formula	symmetry	method	computed least direct gap [eV]
monoclinic Li4VO2F3	#12	r²SCAN+U	1.41